DFT results

initially clean Cu(111) with 4.6 O atoms added per nm², recoil ejection of Cu from the surface, single MD trajectory, 6.947 eV outward normal recoil of Cu (9 Cu-Cu, 1 Cu-O surface bonds, depth 1.10 Å below the top atom), cell area 0.66 nm², 0 K by r2SCAN molecular dynamics -> peak restoring force on Cu 2.06 eV/Å, height gained by the copper atom at the force maximum 0.50 Å, exit angle relative to the surface normal as the copper breaks free 39 degrees, lateral translational energy of Cu upon detachment from the surface 0.22 eV, instantaneous kinetic energy of the substrate atoms as the Cu breaks clear 0.45 eV, largest displacement of any substrate atom when the copper atom breaks free of the surface 0.85 Å